compound, space group, case, method, result
rock salt zinc oxide, -, "biaxial ε∥ = +1.5%, (110) plane", rigid-ion Morse (force field), energy relative to the unstrained structure 4.764 meV per atom; mean biaxial stress (tension positive) 5.493 GPa
HgZn5S4Te2, R3, +1.5% [11-20]/[0001] shear strain, LDA, calculated electronic band gap 0.43 eV
InAlPAs, Pmm2, -, r2SCAN+D3(BJ), volume per atom 23.9 Å^3/atom
BeZn4SeTe4, Imm2, -, MACE-MPA-0 (machine-learned potential), softest optical mode frequency at q = 0 (negative if unstable) 42.30 cm^-1
ScAl2N3, Imm2, -, PBEsol, transverse sound velocity vt of the polycrystalline aggregate 4.658 km s⁻¹; ΘD (elastic) 685.4 K
Ac2YTl3Te6, C2/m, "biaxial ε∥ = +2%, (010) plane", RS-DDH, calculated electronic band gap 1.79 eV
Ti2Ag2Cu2InAl, P-4m2, -, BEEF-vdW, average DOS within approximately ±0.2 eV of the Fermi level 0.567 states/eV per atom
LuInSi2O7, C2, -, sX-LDA, calculated electronic band gap 5.18 eV